Calculated properties

According to r2SCAN, Dy2ScSi2 (space group P4/mbm) (remark: 4f levels left out) has a computed VBM–CBM gap of 0.00 eV.

At the r2SCAN level, cubic AlGaIr₂ (space group #225) shows an average vacancy-set energy of -0.48 eV.